DFT results

Crystal & Space group & System & Functional & Work function Φ [eV] \\
\hline
Al$_{3}$Co & P4$_{2}$/mnm, tetragonal & (100)-oriented surface, slab thickness = 9.3 Å & OFR2 & 4.23 \\